[DFT-PBEsol] YPtAuAg in I-4m2, no. 119 (remark: without LO-TO splitting): highest optical phonon frequency at Γ = 193 cm^-1
[hybrid DFT (HSE06)] SrPtGa3 in I4mm, no. 107, at 5 GPa: average DOS within approximately ±0.2 eV of the Fermi level = 0.312 states/eV per atom